When a Sn atom (in C6H18N3Sn; bonded to 3 N, and to Ta of the surface) of reacted Sn(NMe2)4 (split into C6H18N3Sn (on Ta) and C2H6N (on Ta)) on clean, distorted cubic TaN(100) surface (areal coverage of 0.65 per square nanometer) is calculated with r²SCAN ΔSCF on r²SCAN+rVV10 geometries (remark: its lab check passed, but had no case like this; the thin slab distorts; the surface is metastable, as it has a lower form; the slab is probably too thin, so it may be 0.4 eV off; its calibration, in a metal, may not carry over; other products may be lower), the E_B(Sn 3d5/2) (E_F = 0, calibrated to one experimental line) is 486.57 eV. We ran PBEsol ΔSCF on r²SCAN+rVV10 geometries on a Sn atom (in C4H12N2Sn; bonded to 2 N, and to N of the surface) of reacted Sn(NMe2)4 (split into C4H12N2Sn (on Al and N), C2H6N (on Al and N) and C2H6N (on Al)) on pristine AlN (10-10) facet (areal coverage of 0.59 per square nanometer) (remark: its lab check passed, but had no case like this; its calibration, in a metal, may not carry over; other products may be lower) and found that its BE(Sn 3d5/2) relative to E_vac of the surface prior to adsorption (single-line experimental calibration) is 490.07 eV. When a Sn atom (bonded to 4 N, and to 2 Cu of the surface) of intact adsorbed Sn(NMe2)4 on bare Cu(111) (coverage 0.67 per nm²) is calculated with PBEsol ΔSCF on r²SCAN+rVV10 geometries (remark: its lab check passed, but had no case like this; partly dissociated, with a bond stretched by over 18%; its calibration, in a metal, may not carry over; at best metastable, as a reacted form is lower), the E_B(Sn 3d5/2) (E_F = 0, calibrated to one experimental line) is 484.99 eV.